compound; symmetry; system; theory; ionization energy [eV]
RhSbS(100) surface; P2_13, no. 198; -; r²SCAN+rVV10; 5.08
ordered ZnTe0.5Se0.5(11-20) surface; P3m1, no. 156; -; r²SCAN+rVV10; 5.47
Sr2F5; Ibam; (010) surface; DFT (r2SCAN); 8.32
ordered Hf0.25Zr0.75O2(112) surface; P-1, no. 2; -; DFT (r2SCAN); 6.82
Li2BaSb2; I4/mmm; (112) surface; r²SCAN+rVV10; 3.91
LiYb2Cl5(11-1) surface; C2/c, no. 15; -; r²SCAN+rVV10; 2.94
MnV2O5(010) surface; Cmcm, no. 63; -; r²SCAN+U; 6.18
ordered GeTe0.5Se0.5(10-14) surface; R-3m, no. 166; -; r²SCAN+rVV10; 4.44